Simulation summary

[BEEF-vdW + harmonic transition-state theory on rescaled rev-vdW-DF2 geometries and vibrations] migration of the C atom from a deeper site toward the Si-terminated (10-12) surface of NbSi2, 1.0 C/nm², subsurface (≤ 2.15 Å deep) → surface, most stable site of each (remark: not checked against measurements; a host atom moved far off its site): log₁₀ k (T = 200 °C, k in s⁻¹) = 6.6, log₁₀ k (T = 300 °C, k in s⁻¹) = 7.7, log₁₀ k (T = 400 °C, k in s⁻¹) = 8.5